{"formula": "surface reaction Ir(acetylacetonate)* + H* → Ir* + acetylacetone* on Ir(211)", "case": "Hacac: acetylacetone (enol), acac: acetylacetonate", "xc": "rev-vdW-DF2", "remark": "the saddle is only one stage's, and another may be higher; DFT didn't follow the whole path", "O-H bond length in the transition state (forming bond) [angstrom]": 1.37, "absolute value of the transition-state imaginary frequency, frozen slab [cm-1]": 1167, "net QTAIM charge on the adsorbate in the transition state [e]": -0.15}
{"formula": "the reaction H2O* → OH* + H* on Mo(110) precovered with 8.9 Cl per nm²", "case": "1.12 nm² cell", "xc": "rev-vdW-DF2", "remark": "the barrier may be too high, as the path starts above the reactants' lowest state; the layer rearranges into a higher form than its reference, and a lower one may exist", "r(O···H) of the scissile bond in the transition structure [angstrom]": 1.28, "absolute value of the transition-state imaginary frequency, frozen slab [cm-1]": 1255, "net QTAIM charge on the adsorbate in the transition state [e]": -0.44, "zero-point energy correction to the forward activation energy [eV]": -0.13}